Computed values

## orthorhombic Pca21 HfO₂ in which La atoms clustered next to one another take 12.5% of the metal sites and 3.12% of the O atoms are removed to balance the charge, σ = 0, Hf₂₈La₄O₆₂ supercell
LDA results
remark: not checked against measurements; the polar phase is strongly distorted; uncertain, as one strain is very soft
bulk modulus (Voigt–Reuss–Hill average): 198 GPa
shear modulus (Voigt–Reuss–Hill average): 73 GPa

## polar orthorhombic (Pca21) ZrO2 with Al on 3.12% of the cation sites, Gd on 3.12% of the cation sites and compensating vacancies on 1.56% of the O sites, stress-free, one quasi-random Zr30AlGdO63 cell
r2SCAN+rVV10 results
remark: not checked against measurements
bulk modulus (Voigt–Reuss–Hill average): 199 GPa
shear modulus (Voigt–Reuss–Hill average): 97 GPa

## La-doped polar orthorhombic (Pca2_1) Hf₀.₅Zr₀.₅O₂ with La on 6.25% of cation sites, compensating vacancies on 1.56% and uncompensated vacancies on 1.56% of the O sites, cell and ions relaxed to zero stress, single Hf₁₅Zr₁₅La₂O₆₂ SQS cell
r2SCAN results
remark: not checked against measurements
bulk modulus (Voigt–Reuss–Hill average): 194 GPa
shear modulus (Voigt–Reuss–Hill average): 99 GPa

## ZrO₂ in the tetragonal P42/nmc structure with Bi replacing 12.5% of the cations, charge-balanced by vacancies on 3.12% of the O sites, cell and ions relaxed to zero stress, single Zr₂₈Bi₄O₆₂ SQS cell
r2SCAN+rVV10 results
remark: not checked against measurements; the tetragonal cell is distorted, and is tetragonal only on average
bulk modulus (Voigt–Reuss–Hill average): 182 GPa
shear modulus (Voigt–Reuss–Hill average): 66 GPa

## Pca2₁ HfO₂ with 12.5% Nb on cation sites and 6.25% N on anion sites, cell and ions relaxed to zero stress, single Hf₂₈Nb₄O₆₀N₄ SQS cell
r2SCAN results
remark: not checked against measurements
bulk modulus (Voigt–Reuss–Hill average): 219 GPa
shear modulus (Voigt–Reuss–Hill average): 116 GPa

## polar orthorhombic (Pca21) HfO₂ with B on 12.5% of the cation sites and compensating vacancies on 3.12% of the O sites, cell and ions relaxed to zero stress, single Hf₂₈B₄O₆₂ SQS cell
r2SCAN+rVV10 results
remark: not checked against measurements
bulk modulus (Voigt–Reuss–Hill average): 181 GPa
shear modulus (Voigt–Reuss–Hill average): 85 GPa

## polar orthorhombic (Pca2_1) Hf₀.₅Zr₀.₅O₂, La on 6.25% of cation sites, Ga on 6.25% of cation sites, compensating O vacancies on 3.12% of O sites, cell and ions relaxed to zero stress, single Hf₁₄Zr₁₄La₂Ga₂O₆₂ SQS cell
HSE06 results
remark: not checked against measurements
bulk modulus (Voigt–Reuss–Hill average): 189 GPa
shear modulus (Voigt–Reuss–Hill average): 91 GPa

## polar orthorhombic (Pca2_1) Hf₀.₅Zr₀.₅O₂, La on 6.25% of cation sites, Sc on 6.25% of cation sites, compensating O vacancies on 3.12% of O sites, cell and ions relaxed to zero stress, single Hf₁₄Zr₁₄La₂Sc₂O₆₂ SQS cell
LDA results
remark: not checked against measurements; the polar phase is strongly distorted
bulk modulus (Voigt–Reuss–Hill average): 215 GPa
shear modulus (Voigt–Reuss–Hill average): 88 GPa

## polar orthorhombic (Pca21) ZrO₂ with Lu on 12.5% of the cation sites and Ta on 12.5% of the cation sites, cell and ions relaxed to zero stress, single Zr₂₄Lu₄Ta₄O₆₄ SQS cell
r2SCAN+rVV10 results
remark: not checked against measurements
bulk modulus (Voigt–Reuss–Hill average): 202 GPa
shear modulus (Voigt–Reuss–Hill average): 106 GPa

## polar orthorhombic (Pca21) HfO₂ with Mn on 6.25% of the cation sites and compensating vacancies on 3.12% of the O sites, cell and ions relaxed to zero stress, single Hf₃₀Mn₂O₆₂ SQS cell
LDA results
remark: not checked against measurements
bulk modulus (Voigt–Reuss–Hill average): 220 GPa
shear modulus (Voigt–Reuss–Hill average): 104 GPa

## Pca2₁ Hf₀.₅Zr₀.₅O₂ with an uncompensated oxygen-vacancy concentration of 4.69% of the O sublattice, cell and ions relaxed to zero stress, single Hf₁₆Zr₁₆O₆₁ SQS cell
PBEsol results
remark: not checked against measurements
bulk modulus (Voigt–Reuss–Hill average): 200 GPa
shear modulus (Voigt–Reuss–Hill average): 103 GPa

## polar orthorhombic (Pca21) ZrO2 with Y on 6.25% of the cation sites, compensating vacancies on 1.56% of the O sites and uncompensated vacancies on 3.12% of the O sites, stress-free, one quasi-random Zr30Y2O61 cell
LDA results
remark: not checked against measurements
bulk modulus (Voigt–Reuss–Hill average): 211 GPa
shear modulus (Voigt–Reuss–Hill average): 97 GPa

## polar orthorhombic (Pca21) ZrO₂ with Sb on 6.25% of the cation sites and compensating vacancies on 1.56% of the O sites, cell and ions relaxed to zero stress, single Zr₃₀Sb₂O₆₃ SQS cell
r2SCAN+rVV10 results
remark: not checked against measurements
bulk modulus (Voigt–Reuss–Hill average): 194 GPa
shear modulus (Voigt–Reuss–Hill average): 100 GPa

## polar orthorhombic (Pca2_1) Hf₀.₅Zr₀.₅O₂, Gd on 3.12% of cation sites, Ga on 3.12% of cation sites, compensating O vacancies on 1.56% of O sites, cell and ions relaxed to zero stress, single Hf₁₅Zr₁₅GdGaO₆₃ SQS cell
HSE06 results
remark: not checked against measurements
bulk modulus (Voigt–Reuss–Hill average): 205 GPa
shear modulus (Voigt–Reuss–Hill average): 100 GPa

## ferroelectric orthorhombic phase of ZrO₂ with 12.5% Ge on cation sites, the dopants in a cluster of adjacent sites, σ = 0, Zr₂₈Ge₄O₆₄ supercell
PBEsol results
remark: not checked against measurements; uncertain, as one strain is very soft
bulk modulus (Voigt–Reuss–Hill average): 192 GPa
shear modulus (Voigt–Reuss–Hill average): 84 GPa

## polar orthorhombic (Pca21) Hf₀.₅Zr₀.₅O₂ with Ce on 12.5% of the cation sites, cell and ions relaxed to zero stress, single Hf₁₄Zr₁₄Ce₄O₆₄ SQS cell
LDA results
remark: not checked against measurements
bulk modulus (Voigt–Reuss–Hill average): 228 GPa
shear modulus (Voigt–Reuss–Hill average): 104 GPa